Calculated properties

When Ba₂ZrO₄(001) [I4/mmm] grown on C(100) [Fd3̄m] is calculated with r2SCAN+rVV10, the minimum interfacial distance is 3.01 Å.